reaction Ru(C2H5)Cp(CO)2* → Ru(cyclo[CCHCHCHCH])(C2H5)(CO)2* + H* on Ru(0001) precovered with 10.1 H per nm², simulation cell of 1.59 nm² in the surface plane | rev-vdW-DF2 (remark: the search may have missed a lower arrangement of the layer) | C-H separation at the saddle point for the dissociating bond: 1.47 Å | imaginary frequency of the transition state (magnitude, rigid slab): 845 cm⁻¹ | net QTAIM charge on the adsorbate in the transition state: -0.95 e | ZPE correction to Ea,fwd: -0.16 eV